{"formula": "HgP4", "sg": "P21/c", "case": "(010) surface, 10.4 Å film", "xc": "PBE0@PBE", "computed direct band gap [eV]": 1.749}